Calculated properties

Q: What does DFT-r2SCAN give for a substitutional Hg impurity at the Zr site in monoclinic zirconia [P2_1/c] (charge -2) (remark: such values missed their lab check, which had only other elements)?
A: The initial-state Zr 3d core-level binding energy shift relative to the pristine crystal, averaged over 2 atoms at 3.4 Å from the defect center (lower value of 2 inequivalent site types at that distance) is -0.46 eV, the Zr 3d BE shift vs. defect-free bulk in the initial-state approximation (single atom 3.4 Å from the defect centre, higher-valued of 2 environments at this distance) is -0.35 eV, the Zr 3d binding energy shift from the defect-free crystal in the initial-state approximation, for one atom 3.5 Å from the defect centre (lower value of 2 site types at this distance) is -0.50 eV, the initial-state Zr 3d core-level binding energy shift relative to the pristine crystal, averaged over 3 atoms at 3.5 Å from the defect center (higher value of 2 inequivalent site types at that distance) is -0.37 eV and the Zr 3d XPS binding energy shift from the pristine host (initial-state approximation, one atom 3.9 Å away from the defect center) is -0.53 eV.

Task: estimate the optB88-vdW//r²SCAN+rVV10 result for the reaction Ru(dmbd)(CO)3 → C9H9O3Ru* + H* (by C-H scission; Ru(dmbd)(CO)3 = tricarbonyl(2,3-dimethylbutadiene)ruthenium) on clean TiSi2(001) with the C54 structure (1.57 nm² cell) (remark: not checked against measurements; other bonds change too; the slab has a lower form).
Answer: adsorbed-product state energy with respect to the isolated reactants -2.12 eV